Calculated properties

gas-phase reaction WCl5(NHtBu) → WCl5 + NHtBu by ωB97M(2)//PBE0-D3(BJ) (remark: not checked against measurements; spin-orbit coupling is treated only roughly) -> bond dissociation enthalpy at 298 K 223.7 kJ mol⁻¹